Computed values

When an S atom (in ClHSSb; bonded to H and Sb; accepting an H bond from O) of the adsorbed product of the step O-SbCl2* + H2S → O-SbCl(SH)* + HCl (earlier: SbCl3 binds at O-H and loses Cl as HCl) on α-cristobalite SiO2(101) with 4.9 single silanols per nm² (coverage 0.61 per nm²) is calculated with r²SCAN+rVV10 (remark: the product may have lower forms), the d(S–H) is 1.35 Å, the d(S–Sb) is 2.43 Å, the length of the hydrogen bond accepted from oxygen, measured between H and the acceptor is 2.31 Å and the perpendicular height above the outermost heavy atom of the adsorbate-free substrate is 2.2 Å.